Formula; Case; Theory; Remark; Minimum O-Ti distance between adsorbate O and surface Ti [Å]; r_min(H···O), hydrogen bond O–H···O with adsorbate as H donor [Å]; Largest change in oxygen-oxygen bond length on adsorption [Å]; Maximum adsorption-induced O–H bond length change [Å]
H2O2/O-terminated TiN(111), the O filling every site of the would-be next N layer; non-dissociative adsorption, θ = 1.08 nm⁻²; r²SCAN+rVV10; "an idealized termination; at best metastable, as a reacted form is lower in r2SCAN+rVV10"; 2.30; 1.93; -0.012; 0.012